Crystal, Case, Theory, Remark, Quadrupole coupling C_Q of ¹⁷O [MHz], Field-gradient asymmetry η
"InGaZnO4 (amorphous, quench rate = 3 K/ps)", "O atom (neighbours In at 2.08 Å (which has 5 O), In at 2.12 Å (5 O), In at 2.17 Å (6 O); 2.54 Å from the defect) at an O vacancy holding two H (charge 0; as two H on metals; the missing O was bonded to 1 In, 1 Ga and 2 Zn; nearest metals Ga at 1.9 Å, Zn at 2.2 Å, In at 2.4 Å, Zn at 2.5 Å and Ga at 3.5 Å)", HSE06 on r²SCAN geometries, such values missed their lab check; a learned potential made the glass, 5.83, 0.18